Calculated properties

Q: What does PET-MAD-S 1.6 (machine-learned potential) give for a (0 1 0)-oriented ordered In0.8Al0.2As0.4Sb0.6 surface [Cm, #8] (6.7-Å-thick slab)?
A: The specific surface energy is 0.56 J m⁻².

Task: estimate the GGA-PBEsol result for F replacing O (FO) (next to 2 Fe) in Ba2FeNbO6 [P4/mmm, #123] (x_F = 8.33%) (remark: not the ground state).
Answer: N(E) within ~0.4 eV of E_F 0.254 states/eV per atom, electron spin polarization in an energy window around E_F -41.59 %, total magnetic moment per cell 7.874 μ_B and largest local magnetic moment (spin contribution) 3.408 μ_B

Q: What does LDA give for Hg9Zn9P2S16 [Cm] (close pair) (remark: doubtful: it includes the strain energy of another functional's geometry)?
A: The pair interaction energy E_int (negative values indicate attraction) is 0.258 eV.

Task: estimate the r2SCAN+D3(BJ) result for NbW3S7Se [P3m1].
Answer: N(E) within ~0.4 eV of E_F 0.203 states/eV per atom

Q: What does PW91 give for δ-AuSn?
A: The N(E) within ~0.2 eV of E_F is 0.320 states/eV per atom and the Fermi velocity averaged over the Fermi surface is 11.43 10⁵ m/s.

Task: estimate the SevenNet-l3i5 (machine-learned potential) result for PtPdTe4 [P2_1/c, #14].
Answer: arithmetic mean of the Voigt and Reuss shear moduli 14.36 GPa, Young's modulus (Voigt–Reuss–Hill average) 40.67 GPa, Poisson's ratio (Voigt–Reuss–Hill average) 0.416, polycrystalline longitudinal sound velocity 3.344 km/s, polycrystalline transverse sound velocity 1.267 km/s and θ_D from elastic constants 146.1 K

Q: What does r²SCAN give for neutral N on the Si site (NSi) (site 4 of 4) in ordered Sn0.5Ge0.5Si2N4 [Pm, #6] (supercell of 28 atoms)?
A: The total magnetic moment per cell is 1 μ_B and the largest local magnetic moment (spin contribution) is 0.396 μ_B.

Task: estimate the GGA-PBEsol result for Bi substituting for Sn in fluorite-type PtSn2 [Fm-3m] (1 in 16).
Answer: N(E) within ~0.4 eV of E_F 0.379 states/eV per atom

Task: estimate the GGA-PBE result for a neutral N vacancy (VN) (next to 3 Cr and 3 Hf) in HfZrCrN3 [P3m1, #156] (supercell of 36 atoms).
Answer: N(E) within ~0.4 eV of E_F 0.316 states/eV per atom, electron spin polarization in an energy window around E_F -6.02 %, total magnetic moment per cell 1.089 μ_B and largest local magnetic moment (spin contribution) 1.893 μ_B

Task: estimate the PBE+D3(BJ) result for Pt3TeS3Se2 [Cm, #8] (remark: doubtful).
Answer: N(E) within ~0.4 eV of E_F 0.232 states/eV per atom

Task: estimate the r²SCAN result for Ga replacing Ge (GaGe) (site 2 of 2) in ordered Hf0.5Zr0.5GeO4 [I-4, #82] (x_Ga = 25%).
Answer: a 4.891 Å, unit-cell edge length c 10.51 Å, average distance from the dopant site to its 4 nearest neighbors 1.859 Å and change in cell volume per atom 0.931 %

Task: estimate the GGA-PBEsol result for ordered InAs0.6Sb0.4 [R3m, #160].
Answer: average volume per atom 30.7 A^3/atom

Task: estimate the GGA-PBE result for a (11-20)-oriented Sr2F3Cl surface [R3m, #160] (8.3-Å-thick slab).
Answer: ionization potential (IP) 6.40 eV

Task: estimate the GGA-PBEsol result for RuGeO4 [Cmmm, #65].
Answer: bulk modulus B_0 243 GPa

Task: estimate the r2SCAN+rVV10 result for a (1 0 0)-oriented TaWMo surface [I4mm, #107] (4.8-Å-thick slab).
Answer: N(E) within ~0.2 eV of E_F 1.094 states/eV per atom

Task: estimate the PBE+D3 result for a neutral Cs vacancy (site 1 of 3) in Cs5RbCl6 [P-3m1] (36-atom cell).
Answer: total magnetic moment per cell 0.980 μ_B and largest local magnetic moment (spin contribution) 0.127 μ_B

Task: estimate the PET-OMAD-S (machine-learned potential) result for InGaAlAs3 [Pmm2, #25].
Answer: bulk modulus B_0 60 GPa

Task: estimate the MACE-MPA-0 (machine-learned potential) result for Hf5ZrN6 [C2/m, #12].
Answer: arithmetic mean of the Voigt and Reuss shear moduli 128.7 GPa, Young's modulus (Voigt–Reuss–Hill average) 334.0 GPa and Poisson's ratio (Voigt–Reuss–Hill average) 0.298

Task: estimate the PW91 result for a (110) film of TaC (about 8 Å thick, with Zr for the outermost Ta).
Answer: theoretical E_gap 0.00 eV

Q: What does r2SCAN+D3(BJ) give for a two-dimensional crystal of ordered W0.5Mo0.5O2 [Cm, #8] (number of layers: 1)?
A: The electron affinity is 5.49 eV.

Q: What does GGA-PBEsol give for a (11-20)-oriented Ti4SiPd surface [P-6m2, #187] (6.7-Å-thick slab) (remark: doubtful: it includes the strain energy of another functional's geometry)?
A: The specific surface energy is 2.12 J m⁻².

Task: estimate the SevenNet-0 (machine-learned potential) result for a neutral Y vacancy (site 1 of 2) in Y2ScAlN4 [P2/m] (32-atom cell, from the pure elements).
Answer: formation energy E_f 7.16 eV

Q: What does WC give for θ-Al2O3 [C2/m, #12]?
A: The ΔH_f is -3.17 eV per atom.
As measured, Al2O3 (phase not stated) has a formation enthalpy of -400 kcal/mol, or -3.47 eV/atom (approximate value).

Task: estimate the HSE06@PBE result for a two-dimensional crystal of ordered InSe0.5S0.5 [P3m1, #156] (3L).
Answer: theoretical E_gap 1.55 eV